Relaxed structures from a DFT study of interstitial Cl near the interface of Si4O5N2 on Si(001)

They can include metastable forms and reference structures, such as a clean host or a free molecule. Learned potentials proposed many of the starting structures, and made any amorphous part.

A periodic cell (ClH12N44O108Si308, charge +1), relaxed in HSE06:
473
Lattice="11.5491 11.5491 0 -11.5491 11.5491 0 -0.5436 -0.5228 28.8671" pbc="T T T"
Cl 3.787 6.547 0.156
O -0.492 7.34 0.238
O -0.637 18.81 0.157
O -11.169 11.344 0.341
O -8.25 11.31 0.333
O 0.334 11.401 0.282
O 3.228 11.376 0.302
Si 10.288 11.415 0.526
Si -1.302 11.459 0.507
Si 2.196 3.524 0.64
Si -2.237 3.832 0.582
Si -6.605 11.235 0.614
Si 4.871 11.376 0.586
Si -6.348 14.676 0.64
Si -2.296 15.379 0.563
O 5.141 17.601 0.601
Si -6.991 7.556 0.675
Si 2.186 15.121 0.655
Si 5.213 7.89 0.818
Si 5.178 14.885 0.832
Si 1.217 7.525 0.909
Si -2.09 18.986 0.974
Si 2.259 19.139 1.034
Si -2.086 7.473 1.083
Si -9.706 11.337 1.133
Si 1.778 11.384 1.102
O 6.319 6.875 1.418
O -5.791 15.92 1.51
Si 9.553 13.333 1.833
Si -2.015 13.355 1.839
O -6.011 8.074 1.87
Si 1.722 5.505 2.027
Si -2.034 9.623 1.998
Si 9.497 9.558 1.953
Si 5.465 16.82 2.046
Si 1.798 17.076 2.042
Si -6.088 12.99 2.136
Si 5.455 13.062 2.115
Si 5.311 9.675 2.202
Si -9.714 13.368 2.238
Si 1.809 13.39 2.241
Si -2.188 17.068 2.239
Si -2.148 5.501 2.252
Si 1.626 9.405 2.301
Si -6.043 9.668 2.298
Si -5.742 17.215 2.441
Si 1.782 20.966 2.394
Si 7.478 9.549 3.307
Si 7.557 13.249 3.255
Si -3.99 13.267 3.278
Si -0.202 1.859 3.421
Si -4.16 5.606 3.421
Si -3.975 9.65 3.415
Si -0.218 13.423 3.429
Si -0.153 17.108 3.421
Si -0.159 5.522 3.507
Si 3.652 5.709 3.476
Si 3.648 17.117 3.519
Si -0.26 21.002 3.516
Si -0.29 9.498 3.586
Si -7.86 13.309 3.631
Si 3.672 13.265 3.624
Si 3.534 9.46 3.662
Si -7.892 9.582 3.746
Si -3.914 17.136 3.789
Si -4.064 7.603 4.721
Si 7.485 15.183 4.729
Si -0.219 7.503 4.841
Si 7.541 7.663 4.842
Si 7.514 11.409 4.751
Si 11.338 11.442 4.783
Si -3.987 11.487 4.836
Si -0.226 11.486 4.828
Si -0.208 19.049 4.817
Si -0.191 3.668 4.911
Si 3.706 3.762 4.859
Si 3.635 7.529 4.949
Si -4.003 15.104 4.875
Si 3.689 15.229 4.915
Si -0.18 15.263 4.874
Si 3.685 19.074 4.883
Si 3.58 11.385 4.973
Si -7.926 11.473 5.051
Si -2.165 3.682 6.182
Si 1.763 3.7 6.226
Si -2.165 7.529 6.16
Si 1.684 7.548 6.245
Si -5.925 7.556 6.193
Si 5.616 7.567 6.221
Si -5.916 11.43 6.229
Si 5.6 11.388 6.17
Si 9.424 11.418 6.152
Si -2.104 11.452 6.228
Si -5.932 15.232 6.233
Si -2.093 15.207 6.249
Si 1.741 15.235 6.24
Si 5.632 15.215 6.21
Si -2.101 19.126 6.219
Si 1.723 19.09 6.19
Si -9.901 11.442 6.251
Si 1.652 11.434 6.252
Si -2.12 9.479 7.528
Si 1.703 21.033 7.537
Si 1.721 1.791 7.604
Si -2.148 5.619 7.551
Si 1.725 5.623 7.599
Si -5.943 9.484 7.558
Si 1.686 9.495 7.564
Si 5.596 9.493 7.569
Si 9.46 9.514 7.556
Si -5.952 13.319 7.603
Si -2.085 13.318 7.641
Si 1.72 13.329 7.613
Si 5.598 13.288 7.557
Si 9.415 13.311 7.556
Si -5.921 17.179 7.574
Si -2.134 17.179 7.568
Si 1.735 17.182 7.58
Si 5.634 17.17 7.552
Si -0.204 1.779 8.934
Si -0.215 5.625 8.936
Si 3.68 5.635 8.932
Si -7.909 9.498 8.873
Si -4.026 9.493 8.919
Si -0.21 9.493 8.925
Si 3.633 9.504 8.888
Si 7.528 9.499 8.917
Si -7.888 13.298 8.933
Si 3.673 13.299 8.916
Si 7.503 13.288 8.927
Si -0.196 17.184 8.939
Si 3.687 17.182 8.916
Si -0.178 21.06 8.929
Si -4.034 5.627 8.952
Si -4.036 13.315 8.957
Si -0.168 13.309 8.992
Si -4.027 17.184 8.961
Si -0.168 -0.14 10.322
Si -4.046 3.669 10.261
Si -0.193 3.686 10.289
Si -7.896 7.598 10.252
Si -4.029 7.582 10.282
Si -0.184 7.585 10.277
Si 3.647 7.601 10.264
Si 7.521 7.59 10.284
Si -7.898 11.379 10.292
Si -4.038 11.393 10.329
Si -0.175 11.381 10.344
Si 3.652 11.388 10.294
Si 7.511 11.391 10.328
Si -7.878 15.224 10.268
Si -4.04 15.236 10.286
Si -0.173 15.244 10.302
Si 3.679 15.224 10.255
Si -0.176 19.145 10.276
Si -2.13 3.64 11.607
Si 1.755 3.657 11.633
Si -2.097 7.608 11.627
Si -5.975 7.664 11.608
Si 5.574 7.667 11.611
Si -5.963 15.236 11.633
Si -2.116 15.195 11.615
Si 1.772 15.208 11.638
Si 5.59 15.233 11.623
Si -2.092 19.163 11.624
Si 1.736 7.561 11.659
Si -9.787 11.388 11.697
Si -5.992 11.39 11.669
Si -2.104 11.399 11.691
Si 1.764 11.375 11.704
Si 5.557 11.393 11.67
Si 9.452 11.403 11.679
Si 1.744 19.113 11.653
Si -2.075 5.612 12.831
Si -6.014 5.696 12.837
Si 5.529 5.699 12.841
Si -2.069 17.168 12.832
Si 1.747 5.587 12.96
Si -5.989 13.31 13.02
Si 5.559 13.314 13.018
Si 1.759 17.14 12.957
Si -2.111 1.766 13.053
Si 1.747 1.763 13.064
Si -9.749 9.464 13.078
Si -5.937 9.524 13.113
Si -2.108 9.495 13.076
Si 1.801 9.459 13.089
Si 5.61 9.527 13.114
Si 9.445 9.501 13.069
Si -2.109 13.315 13.058
Si 1.745 13.307 13.063
Si -4.038 5.779 14.03
Si -4.037 17.326 14.024
Si -0.222 5.443 14.242
Si -0.212 16.992 14.236
Si 3.689 5.674 14.302
Si 3.698 17.224 14.299
Si -0.187 1.716 14.434
Si -0.158 9.422 14.399
Si -4.07 13.277 14.38
Si -0.185 13.259 14.438
Si 7.478 13.282 14.377
Si -7.876 13.367 14.439
Si 3.671 13.365 14.436
Si -0.154 20.971 14.39
Si -7.84 9.459 14.524
Si 3.711 9.458 14.531
Si -3.997 9.625 14.515
Si 7.554 9.63 14.508
Si -4.222 3.869 15.279
Si -4.222 15.415 15.273
Si -0.127 7.365 15.527
Si -0.121 18.914 15.517
Si -4.017 7.543 15.582
Si 7.53 7.544 15.57
Si 3.608 3.814 15.742
Si 3.607 15.364 15.737
Si -0.27 3.621 15.825
Si -11.733 11.317 15.796
Si -0.187 11.316 15.809
Si -7.815 11.449 15.811
Si 3.731 11.452 15.814
Si -0.266 15.17 15.82
Si -7.806 7.469 15.863
Si 3.739 7.468 15.867
Si 7.618 11.542 16.048
Si -3.927 11.536 16.054
Si -2.485 3.868 16.742
Si -2.481 15.412 16.731
Si -2.063 7.083 16.776
Si -5.925 15.994 16.787
Si 5.618 15.999 16.788
Si -2.064 18.627 16.753
Si -5.761 6.799 16.946
Si 5.788 6.794 16.935
Si 1.69 6.881 16.921
Si 1.694 18.428 16.911
Si -9.803 11.742 17.011
Si 1.745 11.734 17.02
H -9.824 13.242 17.001
H 1.722 13.234 17.015
Si 1.698 15.926 17.048
Si 1.697 4.378 17.052
Si -5.97 11.51 17.305
Si 5.577 11.515 17.306
N -2.256 5.431 17.417
N -2.254 16.977 17.4
Si -1.869 11.507 17.48
Si 9.68 11.514 17.457
O -3.245 14.302 17.749
O -3.254 2.76 17.759
O 1.386 7.839 18.228
O -6.177 10.12 18.212
O 5.36 10.12 18.201
O 1.398 19.391 18.216
O -5.5 15.497 18.328
O 6.035 15.5 18.33
N -1.786 7.638 18.415
O 9.469 10.236 18.432
N -5.899 12.9 18.41
N 5.65 12.898 18.421
N -1.786 19.187 18.387
O -1.302 1.115 18.516
O 1.973 3.72 18.539
O -5.248 6.981 18.501
O 6.299 6.975 18.488
O -2.08 10.231 18.459
O -1.304 12.65 18.545
O 1.975 15.261 18.531
Si -4.641 14.143 18.586
Si 6.898 14.151 18.593
Si -1.843 17.565 18.931
Si -1.848 6.013 18.95
Si -9.697 11.503 19.346
Si -2.156 8.941 19.428
Si 1.85 11.5 19.358
O -0.412 17.011 19.448
Si -2.163 20.491 19.394
O -0.42 5.456 19.471
Si 4.43 9.948 19.544
O -8.119 8.676 19.562
O 3.423 8.674 19.558
Si -7.111 9.95 19.553
N -7.982 11.453 19.6
N 3.564 11.453 19.607
Si 1.819 8.375 19.683
Si 1.824 19.927 19.672
Si -7.004 12.879 19.771
Si 4.542 12.876 19.782
N 1.05 1.492 19.933
Si -4.404 7.069 19.884
N 1.054 13.04 19.941
Si -4.401 18.617 19.868
Si -0.674 1.317 20.016
Si 1.923 3.045 20.014
N -3.739 8.668 20.031
N 7.803 8.674 19.995
N -10.349 9.994 20.036
Si -0.669 12.862 20.041
Si 1.924 14.595 20.011
N -3.06 5.931 20.13
N 1.203 9.992 20.063
O -4.128 13.845 20.081
O 7.403 13.873 20.095
N -3.053 17.483 20.112
N -8.064 14.078 20.551
N 3.485 14.082 20.552
O 1.367 7.106 20.678
O 1.371 18.659 20.664
O -1.169 20.576 20.724
Si 0.454 5.711 20.817
O -1.16 9.036 20.762
O -6.13 9.712 20.816
O 5.416 9.713 20.801
O 7.555 11.256 20.805
Si 0.455 17.264 20.799
O -1.397 2.486 20.883
H -5.4 6.84 20.935
H 6.151 6.843 20.917
O -3.983 11.24 20.85
O -0.906 11.544 20.937
O 10.62 11.539 20.889
O -1.392 14.035 20.899
O 1.325 4.298 20.963
O 1.33 15.855 20.951
Si -4.53 9.738 21.09
Si 7.018 9.751 21.051
Si -0.076 10.19 21.199
Si -4.496 12.737 21.227
Si 7.046 12.744 21.223
Si -0.095 21.737 21.153
N -6.176 12.722 21.318
N 5.367 12.724 21.334
Si -2.524 5.648 21.729
Si -2.519 17.201 21.714
N -0.793 5.895 22.034
Si -7.667 13.161 22.045
N -0.785 17.442 22.014
H -8.644 12.071 22.057
H 2.903 12.089 22.085
Si 3.878 13.183 22.056
Si -2.285 2.664 22.248
O -2.887 4.156 22.225
O -2.89 15.709 22.208
Si -2.285 14.219 22.261
O -3.56 13.226 22.449
O 7.996 13.213 22.443
O -3.454 18.235 22.539
O -3.437 6.678 22.581
O -4.236 9.246 22.621
O 7.32 9.27 22.58
O 0.561 10.347 22.703
O -11.023 10.351 22.654
Si -4.311 7.795 23.333
Si 7.235 7.818 23.287
O -5.893 7.403 23.393
O 5.646 7.435 23.356
O -1.363 2.43 23.548
O -7.589 13.575 23.622
O 3.944 13.635 23.623
O -1.368 13.973 23.562
H 1.147 4.603 23.736
Si -0.573 6.167 23.719
H 1.296 16.322 23.711
Si -0.581 17.719 23.705
O -0.672 7.74 24.134
Si -10.541 10.871 24.134
O -0.752 19.295 24.089
Si 1.05 10.895 24.181
N 0.854 5.403 24.279
O -9.035 11.463 24.314
H -4.489 15.972 24.296
N 0.86 17.013 24.305
H -4.412 4.34 24.43
O -8.301 8.066 24.352
O 3.258 8.133 24.369
O 2.553 11.501 24.381
O -1.899 17.083 24.422
O -1.876 5.552 24.487
O 0.07 0.544 24.612
O 0.087 12.104 24.642
Si -6.823 7.499 24.71
Si 4.745 7.56 24.689
Si -1.04 1.662 24.924
N -3.701 7.725 24.943
Si -7.952 12.543 24.863
Si 3.614 12.631 24.895
Si -1.052 13.204 24.941
N -3.696 19.313 24.882
N -4.437 16.531 25.136
N 0.891 21.023 25.114
N -4.388 4.939 25.242
N 0.95 9.507 25.194
O -6.641 11.728 25.347
Si -3.149 17.651 25.279
O -6.9 6.027 25.417
Si -3.132 6.09 25.35
O 4.629 6.096 25.413
Si -0.574 8.77 25.386
O 4.968 11.885 25.378
Si -0.631 20.301 25.358
Si -9.344 8.488 25.542
O -1.715 9.897 25.484
O 9.804 9.914 25.476
Si 2.239 8.469 25.595
O -2.325 12.437 25.58
O 9.244 12.48 25.613
N -6.156 8.602 25.848
N 5.426 8.711 25.771
Si 1.357 5.492 25.915
O -0.528 2.79 25.959
Si -4.477 8.807 26.048
Si 7.114 8.869 25.992
N -4.259 10.51 25.986
N 7.299 10.595 26.038
O -0.584 14.317 26.003
Si 1.346 17.092 25.958
O -8.465 13.44 26.109
O 3.074 13.524 26.13
Si -5.775 5.157 26.218
O 1.777 7.024 26.155
Si -2.645 11.002 26.242
Si -5.795 16.712 26.152
O 1.813 18.617 26.218
O 2.47 4.397 26.312
Si 8.928 11.037 26.268
O 2.485 16.026 26.381
Si -5.611 11.422 26.575
Si 5.957 11.536 26.631
O -8.583 9.367 26.651
N -6.444 15.226 26.732
O -0.641 19.461 26.734
O -0.613 7.939 26.779
O 3.014 9.148 26.834
N 5.111 15.252 26.831
N -2.658 17.702 26.901
N 0.036 5.232 27.021
N -2.614 6.183 26.991
Si -8.128 14.799 26.951
Si 3.413 14.86 27.017
N 0.004 16.792 27
O -4.996 12.824 27.088
Si -7.093 9.105 27.18
Si 4.58 9.153 27.179
Si -0.4 3.588 27.345
O 6.524 12.903 27.29
Si -1.019 6.513 27.403
Si -0.42 15.163 27.362
O -5.219 17.527 27.445
Si -1.08 18.053 27.417
O -5.188 6.04 27.47
O 7.526 8.378 27.485
O -4.06 8.388 27.573
O -2.39 11.026 27.849
Si -5.45 14.218 27.78
N -6.445 10.556 27.863
N 5.056 10.666 27.852
O 9.234 11.046 27.861
Si -3.889 18.344 27.908
Si -3.865 6.819 27.974
Si 6.084 14.325 27.955
O 0.695 2.798 28.211
O 0.7 14.388 28.216
O -1.669 3.603 28.311
O -7.169 7.919 28.256
O 4.946 8.043 28.276
H 1.166 7.328 28.437
O -4.136 14.896 28.436
O -1.673 15.171 28.357
O -4.122 3.465 28.536
H 1.204 18.847 28.541
N -8.37 14.512 28.677
N 3.178 14.563 28.729

A periodic cell (ClH12N44O108Si308, charge -1), relaxed in HSE06:
473
Lattice="11.5491 11.5491 0 -11.5491 11.5491 0 -0.5436 -0.5228 28.8671" pbc="T T T"
O -0.563 7.197 0.136
O -0.693 18.786 0.143
O 0.355 11.39 0.326
O 3.26 11.307 0.368
O -11.171 11.354 0.354
O -8.26 11.402 0.368
Si -1.286 11.419 0.533
Si -2.47 15.318 0.473
Si -2.14 3.776 0.565
Si 4.908 11.34 0.626
Si -6.607 11.396 0.614
Si 10.287 11.399 0.562
O 5.151 17.645 0.634
Si -6.994 7.595 0.691
Si 2.164 15.156 0.691
Si 5.172 14.924 0.835
Si 5.13 7.925 0.92
Si 2.237 3.623 1.011
Si -2.002 7.41 0.982
Si -6.943 15.049 0.99
Si -2.155 18.95 0.95
Si 2.009 7.569 1.103
Si 2.254 19.157 1.054
O 6.035 6.61 1.18
Si -9.715 11.383 1.164
Si 1.799 11.374 1.154
O 3.632 7.562 1.333
Si -2.053 13.337 1.817
O -6.044 8.158 1.88
Si 9.54 13.304 1.87
Si -2.002 9.55 1.967
Si -2.022 21.07 1.961
Si 5.443 13.085 2.103
Si -6.105 13.196 2.126
Si 5.449 16.843 2.07
Si 1.787 17.098 2.069
Si -2.168 5.486 2.215
Si 1.657 5.55 2.218
Si 5.53 9.701 2.233
Si -6.002 16.896 2.15
Si -2.248 17.002 2.167
Si -6.039 9.759 2.301
Si 1.817 13.405 2.25
Si 1.742 1.797 2.367
Si 1.682 9.459 2.423
Si 1.805 20.993 2.408
Si 7.539 13.24 3.266
Si -4.013 13.273 3.288
Si -4.157 5.594 3.417
Si -3.951 9.642 3.39
Si 7.578 9.563 3.373
Si -0.237 13.421 3.405
Si -0.209 17.086 3.392
Si -0.273 1.811 3.512
Si 3.635 5.634 3.539
Si 3.634 17.13 3.543
Si -0.238 20.982 3.524
Si -0.249 5.548 3.561
Si -0.291 9.485 3.594
Si 3.678 13.267 3.635
Si -4.118 17.023 3.555
Si 3.665 9.495 3.661
Si -7.877 13.269 3.675
Si -7.873 9.594 3.766
Si 7.486 7.549 4.734
Si -4.065 7.603 4.711
Si 7.478 15.179 4.738
Si 7.54 11.421 4.797
Si 11.307 11.401 4.837
Si -3.99 11.472 4.824
Si -0.24 11.482 4.816
Si -0.227 19.019 4.803
Si -0.221 3.67 4.94
Si 3.686 3.711 4.915
Si -0.248 7.516 4.88
Si 3.662 7.529 4.926
Si -4.026 15.113 4.851
Si 3.687 15.23 4.924
Si -0.196 15.253 4.86
Si 3.682 19.084 4.894
Si 3.629 11.387 4.994
Si -7.931 11.456 5.098
Si -2.184 3.68 6.209
Si -2.188 7.541 6.184
Si 1.7 7.543 6.225
Si 5.62 7.548 6.207
Si -5.922 7.551 6.194
Si -5.906 11.414 6.241
Si 1.66 11.426 6.226
Si 5.624 11.398 6.206
Si 9.416 11.408 6.211
Si -2.113 11.457 6.224
Si -5.933 15.208 6.247
Si -2.114 15.218 6.229
Si 1.729 15.231 6.231
Si 5.629 15.214 6.221
Si -2.156 19.068 6.157
Si 1.707 19.074 6.183
Si 1.738 3.684 6.255
Si -9.916 11.425 6.278
Si -2.134 9.491 7.538
Si 1.685 9.489 7.548
Si 9.416 9.459 7.535
Si 1.684 21.011 7.544
Si 1.703 1.778 7.625
Si -2.161 5.624 7.566
Si 1.724 5.626 7.598
Si -5.943 9.473 7.567
Si 5.604 9.475 7.565
Si -5.944 13.303 7.615
Si -2.1 13.326 7.627
Si 1.717 13.317 7.597
Si 5.608 13.295 7.58
Si 9.414 13.313 7.59
Si -5.92 17.168 7.572
Si -2.139 17.17 7.565
Si 1.73 17.173 7.578
Si 5.633 17.169 7.559
Si -0.216 5.629 8.938
Si 3.68 5.631 8.93
Si -7.919 9.486 8.872
Si -4.032 9.494 8.934
Si -0.211 9.493 8.916
Si 3.631 9.495 8.874
Si 7.516 9.481 8.93
Si -7.891 13.289 8.934
Si 3.667 13.295 8.912
Si -0.201 17.179 8.936
Si 3.682 17.178 8.917
Si -0.211 21.031 8.914
Si -0.21 1.774 8.962
Si -4.041 5.628 8.967
Si -4.034 13.309 8.967
Si -0.175 13.309 8.973
Si 7.503 13.291 8.954
Si -4.031 17.177 8.962
Si -0.188 -0.163 10.317
Si -4.046 3.672 10.278
Si -0.192 3.691 10.297
Si -7.902 7.592 10.256
Si -4.032 7.583 10.293
Si -0.185 7.589 10.276
Si 3.645 7.599 10.26
Si 7.516 7.577 10.295
Si -7.905 11.37 10.29
Si -4.04 11.392 10.339
Si -0.178 11.382 10.333
Si 3.651 11.379 10.285
Si 7.508 11.381 10.335
Si -7.878 15.22 10.265
Si -4.04 15.232 10.289
Si -0.175 15.238 10.293
Si 3.676 15.218 10.254
Si -0.185 19.135 10.28
Si -2.127 3.643 11.615
Si 1.758 3.659 11.635
Si -2.095 7.611 11.631
Si -5.98 7.663 11.611
Si 5.567 7.664 11.615
Si -5.965 15.234 11.631
Si -2.113 15.192 11.613
Si 1.769 15.204 11.632
Si 5.586 15.229 11.627
Si -2.096 19.158 11.633
Si 1.735 7.563 11.659
Si -9.799 11.378 11.69
Si -6 11.389 11.669
Si -2.101 11.397 11.69
Si 1.762 11.374 11.695
Si 5.552 11.386 11.67
Si 9.446 11.395 11.687
Si 1.737 19.112 11.655
Si -2.073 5.616 12.834
Si -6.016 5.693 12.836
Si 5.526 5.696 12.84
Si -2.068 17.162 12.834
Si 1.75 5.589 12.961
Si -5.992 13.311 13.018
Si 5.558 13.307 13.018
Si 1.756 17.136 12.951
Si -2.112 1.765 13.054
Si 1.742 1.76 13.056
Si -9.757 9.465 13.081
Si -5.942 9.525 13.112
Si -2.104 9.497 13.078
Si 1.801 9.462 13.089
Si 5.609 9.525 13.119
Si 9.442 9.497 13.079
Si -2.105 13.315 13.056
Si 1.746 13.304 13.058
Si -4.038 5.779 14.025
Si -4.04 17.327 14.019
Si -0.219 5.448 14.243
Si -0.209 16.989 14.233
Si 3.692 5.674 14.303
Si 3.694 17.223 14.294
Si -0.187 1.721 14.431
Si -0.156 9.427 14.402
Si -4.069 13.28 14.373
Si -0.182 13.259 14.437
Si 7.477 13.276 14.379
Si -7.88 13.367 14.433
Si 3.671 13.364 14.434
Si -0.16 20.978 14.403
Si -7.845 9.461 14.52
Si 3.712 9.461 14.535
Si -3.997 9.631 14.508
Si 7.553 9.631 14.519
Si -4.224 3.866 15.271
Si -4.22 15.418 15.268
Si -0.124 7.369 15.527
Si -0.119 18.911 15.512
Si -4.019 7.549 15.57
Si -4.016 19.091 15.571
Si 3.609 3.814 15.742
Si 3.607 15.363 15.732
Si -0.27 3.626 15.823
Si -11.736 11.336 15.804
Si -0.181 11.32 15.814
Si -7.817 11.451 15.805
Si 3.738 11.458 15.818
Si -0.258 15.169 15.819
Si -7.809 7.47 15.852
Si 3.746 7.468 15.867
Si -3.921 11.543 16.045
Si 7.624 11.546 16.063
Si -2.489 3.871 16.735
Si -2.474 15.413 16.722
Si -2.058 18.619 16.749
Si -2.067 7.089 16.765
Si -5.921 15.996 16.786
Si 5.619 16.003 16.778
Si -5.765 6.804 16.929
Si 5.795 6.796 16.942
Si 1.697 6.883 16.915
Si 1.697 18.425 16.904
Si 1.697 4.38 17.049
Si 1.753 11.745 17.023
Si -9.801 11.751 17.008
H -9.816 13.25 16.997
H 1.727 13.244 17.01
Si 1.706 15.923 17.052
Si -5.964 11.519 17.287
Si 5.582 11.525 17.316
N -2.271 5.439 17.397
N -2.248 16.972 17.403
Si -1.865 11.518 17.482
Si 9.69 11.538 17.483
O -3.239 14.296 17.729
O -3.254 2.77 17.763
O 1.41 7.858 18.213
O -6.16 10.129 18.193
O 5.357 10.125 18.201
O 1.403 19.398 18.201
O -5.485 15.503 18.326
O 6.031 15.51 18.323
N -1.799 7.64 18.405
O 9.517 10.232 18.426
N -5.898 12.912 18.383
N 5.661 12.904 18.437
N -1.767 19.183 18.375
O 1.969 3.712 18.529
O -5.26 7 18.481
O 6.312 6.976 18.493
O -2.086 10.237 18.451
O 1.995 15.258 18.535
O -1.323 1.127 18.572
O -1.3 12.66 18.551
Si -4.632 14.142 18.57
Si 6.901 14.169 18.604
Si -1.869 6.014 18.936
Si -1.829 17.565 18.931
Si -9.693 11.508 19.341
O -0.432 5.453 19.431
Si -2.164 8.945 19.419
Si 1.859 11.507 19.36
O -0.394 17.013 19.443
Si -2.132 20.487 19.383
O -8.101 8.682 19.527
Si -7.1 9.962 19.529
O 3.433 8.679 19.582
Si 4.442 9.953 19.556
N -7.975 11.462 19.567
N 3.574 11.457 19.619
Si 1.824 8.38 19.678
Si -7.003 12.892 19.747
Si 1.846 19.932 19.653
Si 4.556 12.878 19.801
N 1.052 1.488 19.941
Si -4.421 7.076 19.87
N 1.06 13.046 19.946
Si -4.38 18.637 19.87
Si 1.918 3.047 20.011
N -3.746 8.672 20.023
N 7.824 8.697 19.969
N -10.33 9.992 20.024
N 1.203 9.997 20.042
Si 1.939 14.596 20.019
Si -0.667 1.306 20.069
N -3.094 5.919 20.102
Si -0.664 12.871 20.05
O -4.107 13.836 20.057
O 7.403 13.924 20.113
N -3.03 17.505 20.12
N -8.065 14.081 20.533
N 3.495 14.079 20.571
O 1.407 18.659 20.643
O 1.352 7.106 20.652
O -1.162 9.04 20.742
O 7.575 11.304 20.738
O -1.136 20.551 20.711
Si 0.425 5.716 20.79
O -6.129 9.731 20.797
O 5.452 9.734 20.796
Si 0.48 17.275 20.79
O 1.302 4.304 20.941
H -5.435 6.854 20.904
H 6.177 6.869 20.923
O -3.968 11.244 20.863
O -0.906 11.546 20.93
O 10.643 11.509 20.916
O -1.38 14.043 20.917
O 1.348 15.863 20.949
O -1.355 2.457 20.986
Si 7.06 9.796 21.02
Si -4.531 9.744 21.087
Si -0.075 10.189 21.182
Si -4.489 12.746 21.215
Si 7.07 12.774 21.227
Si -0.065 21.708 21.16
N -6.168 12.728 21.28
N 5.388 12.732 21.349
Si -2.565 5.644 21.71
Si -2.485 17.25 21.728
N -0.842 5.921 21.971
H -8.63 12.051 22.015
Si -7.659 13.148 22.026
N -0.745 17.48 22.008
H 2.931 12.07 22.091
Si 3.895 13.172 22.077
O -2.9 4.146 22.215
O -2.856 15.753 22.216
Si -2.264 2.671 22.337
Si -2.282 14.247 22.275
O -3.57 13.266 22.437
O -3.511 6.672 22.53
O 7.423 9.363 22.547
O 8.019 13.202 22.464
O -3.395 18.326 22.528
O -4.259 9.244 22.613
O -10.975 10.285 22.649
O 0.581 10.34 22.668
O 5.69 7.615 23.291
Si -4.352 7.791 23.324
Si 7.29 7.92 23.273
O -5.941 7.425 23.393
H 1.074 4.649 23.625
O -7.563 13.548 23.587
O 3.951 13.615 23.644
O -1.395 13.99 23.592
O -1.397 2.505 23.689
Si -0.621 6.207 23.658
H 1.349 16.378 23.727
Si -0.53 17.779 23.697
O -0.756 7.78 24.055
Si -10.52 10.856 24.128
O -0.724 19.356 24.067
N 0.805 5.459 24.167
Si 1.034 10.868 24.165
H -4.317 16.012 24.157
O 3.263 8.216 24.288
O -9.024 11.455 24.29
N 0.889 17.053 24.32
H -4.476 4.357 24.353
O -1.926 5.56 24.391
O -8.332 8.065 24.396
O 2.525 11.502 24.382
O -1.84 17.152 24.414
O 0.037 0.512 24.523
Si 4.746 7.638 24.606
O 0.054 12.074 24.588
Si -6.845 7.51 24.735
N -3.733 7.716 24.919
Si -7.947 12.551 24.857
Si 3.593 12.612 24.917
Si -1.052 13.184 24.948
N -4.377 16.665 24.92
N -3.668 19.406 24.876
Si -0.984 1.653 25.01
N 0.916 9.473 25.147
N -4.428 4.932 25.18
O 4.65 6.132 25.201
Si -3.115 17.74 25.223
N 0.894 21.043 25.154
Si -3.154 6.069 25.309
O -6.631 11.721 25.331
O -6.924 6.026 25.417
Si -0.602 8.73 25.367
O 4.93 11.854 25.418
Si -0.633 20.33 25.37
Si 2.227 8.45 25.532
O -1.729 9.869 25.522
O 9.804 9.938 25.508
Si -9.359 8.488 25.598
O -2.315 12.423 25.608
O 9.275 12.494 25.688
O 2.459 4.228 25.826
Si 1.394 5.436 25.788
N 5.4 8.7 25.793
N -6.169 8.614 25.863
Si -5.752 16.755 25.908
O 1.836 6.975 26.044
Si -4.482 8.803 26.045
Si 7.08 8.891 26.014
N -4.263 10.511 26.009
O -0.504 14.267 26.007
Si 1.319 17.09 25.994
O -0.32 2.608 26.124
N 7.286 10.61 26.06
O -8.472 13.454 26.056
O 3.053 13.529 26.135
Si -5.785 5.147 26.192
Si -2.646 10.986 26.274
Si 8.917 11.046 26.31
N -6.31 15.22 26.288
O 1.787 18.615 26.276
O 2.46 16.023 26.408
Si -5.618 11.447 26.581
O -0.584 7.826 26.7
O -8.594 9.37 26.698
Si 5.916 11.495 26.674
O -0.655 19.457 26.725
O 2.967 9.199 26.751
Si -7.989 14.902 26.771
N 5.114 15.241 26.83
N -2.612 6.111 26.92
N -2.687 17.738 26.864
N 0.104 5.158 26.952
Si 3.413 14.862 27.022
N -0.057 16.77 26.999
O -4.999 12.842 27.108
Si -7.091 9.133 27.208
Si 4.504 9.084 27.198
O -5.242 17.54 27.257
Si -0.132 3.522 27.45
O -5.188 6.013 27.441
Si -0.996 6.41 27.387
O 6.446 12.866 27.351
Si -0.528 15.143 27.362
Si -1.118 18.056 27.404
O -4.036 8.349 27.544
O 7.45 8.378 27.513
Si -5.649 14.26 27.586
Si -3.839 6.77 27.933
N -6.451 10.588 27.876
N 5.052 10.579 27.883
O -2.369 11.01 27.873
O 9.204 11.018 27.905
Si -3.958 18.325 27.858
Si 6.117 14.338 27.968
O -1.955 15.057 28.119
Cl 3.239 5.111 28.199
N -7.214 14.07 28.233
O 1.122 2.943 28.319
O -7.158 7.933 28.265
O 4.643 7.897 28.264
O -3.994 3.385 28.444
O -1.411 3.423 28.438
O 0.53 14.459 28.367
H 1.24 7.253 28.535
O -4.503 14.833 28.627
H 1.159 18.852 28.576
N 3.15 14.576 28.727
